DFT results

zinc-blende CdS (F-43m), (110) surface, 16.8 Å film by PET-MAD-S 1.6+D3(BJ) (machine-learned potential) → surface energy σ 0.6 J/m^2